Simulation summary

compound	system	method	remark	apparent activation energy relative to the separated reactants [eV]	ETS − EIS, with the adsorbed state as initial state (IS) [eV]	ΔE_rxn (separated reactants → adsorbed products) [eV]	energy of the separated products relative to the separated reactants [eV]
a-SiO2 with a surface OH coverage of 4.1 per nm²	reaction O-[C4H12NSi]* + AlMe2(OiPr) → O-AlMe(OiPr)* + [C4H12NSi]Me (AlMe2(OiPr) = isopropoxodimethylaluminium) at a full inhibitor layer of bis(dimethylamino)dimethylsilane (bound by SiMe2(NMe2)2 + H* → SiC4H12N* + C2H7N; 2.1 per nm²), less one molecule per cell,, 1.45 nm² supercell	HSE06-D3(BJ)//r2SCAN+rVV10	not checked against measurements; one patch of a glass that a learned potential made; the reference layer relaxed to a lower form; the slab has a lower form	0.69	2.29	-1.39	-0.77